Calculations on NiZr₂ in No. 227 with r2SCAN yield a ρ_calc of 7.08 g cm⁻³, a cohesive energy of 5.56 eV per atom and a density of states at the Fermi level of 1.354 per eV per atom. Measurements on NiZr2 (I4/mcm) find a density of 7.234 g/cm³ (single crystal, 293 K).

With Boltzmann equation in r²SCAN, we obtain for GeTe₂ in No. 43 a relative coherence contribution to the lattice thermal conductivity at 300 K (r2SCAN) of 51 %, a κL,max/κL,min at 300 K (r2SCAN, BTE) of 2.01, a lattice thermal conductivity along the least conductive direction at 300 K (BTE, r2SCAN) of 0.13 W/m-K, a mean phonon Γ/ω (r2SCAN, 300 K) of 6.5 % and a BTE-calculated mean phonon thermal conductivity κph at 300 K using the r²SCAN functional of 0.21 W/m-K.

With r2SCAN, we obtain for KSc(CN2)2 in Pbcn a ρ_calc of 2.39 g cm⁻³, an energy relative to competing phases of -65 meV atom⁻¹ and a cohesive energy of 5.75 eV per atom.

Calculations on InTe₃ in No. 63 with r²SCAN+rVV10 yield an unscreened plasma frequency along a of 7.18 eV, a plasma frequency for light polarized along b of 1.82 eV, an unscreened plasma frequency along c of 6.82 eV and a maximum plasma frequency over all directions of 7.18 eV.

Calculations on TiGaAcBaO₆ in No. 216 with r²SCANh, of the electrons alone, at long wavelengths yield an optical birefringence of 0.000 and a refractive index of 2.171.

With r2SCAN, we obtain for Co₄W₂Ti₂CaNaGeAs₅ in No. 6 (temperature: 300) a r2SCAN Boltzmann-transport lattice thermal conductivity κl along the best-conducting direction at 300 K of 11.26 W/m-K, a Tr(κL)/3 of the isotopically pure material at 300 K (BTE, r2SCAN functional) of 8.08 W/m-K, a four-phonon contribution to the total scattering rate of heat-carrying phonons at 300 K (BTE, r2SCAN) of 3.6 %, a mean free path above which phonons carry half of the heat at 300 K (Boltzmann transport, r²SCAN) of 40.8 nm, a lattice thermal conductivity along the a axis at 300 K from the Boltzmann transport equation with r2SCAN of 10.44 W/m-K and a lattice thermal cond. κ_latt ∥ b (T = 300 K, r2SCAN, Boltzmann eq.) of 11.26 W/m-K.

With HSE06, we obtain for MgAg₂Te₂ in No. 137 a p-type Fermi surface complexity factor calculated with the HSE06 hybrid functional of 0.8, a HSE06 hole effective mass along the lightest direction of 0.31 m₀, a HSE06 hole effective mass along the heaviest direction of 0.80 m₀, a HSE06 minimum direct VB1–VB2 splitting near the VBM of 0.19 eV, an assured p-type complexity factor at the HSE06 level of 0.8 and an assured hole density-of-states effective mass (HSE06) of 0.35 m₀.

Calculations on LiNbO3-type TiMgO₃ in No. 161 with r²SCAN+U yield a magnetic moment per atom of 0.00 μB per atom.

With r2SCAN, we obtain for PbBa₃S₄ in No. 221 an optical dielectric constant calculated with r2SCAN of 6.36.

Calculations on K6ThB48 in Pm-3m with r2SCAN yield a V/N of 10.7 Å³ per atom.

With r2SCAN, we obtain for Ta₂HfN₂ in No. 166 a bulk modulus K of 287 GPa.

Calculations on Si₃N₄ in No. 161 with r2SCAN yield a shear modulus G of 146 GPa and a Young's modulus of 365 GPa. Experiment gives Si3N4 (phase not stated) a shear modulus of 120 GPa (cutting-tool ceramic) and a Young's modulus of 290 GPa (ceramic, 293 K, 97% dense).

With isotropic Eliashberg theory in r²SCAN, we obtain for MoScBC in No. 63 an isotropic Eliashberg Tc (r2SCAN) of 0.0 K.

With vdW-DF-cx, we obtain for Nb₃Se₂ in No. 139 a magnetic moment per atom of 0.00 μB per atom.

With r²SCAN, intrinsic part, bands filled at 300 K, we obtain for Ir₃W₂B₅ in No. 44 a σSH (r2SCAN) of -367 ħ/e S/cm and an unconventional spin Hall conductivity (r²SCAN, spin polarisation along the spin flow) of 259 ħ/e S/cm.

With r2SCAN, we obtain for VNb₈ in No. 139 a magnetic moment per atom of 0.00 μB per atom.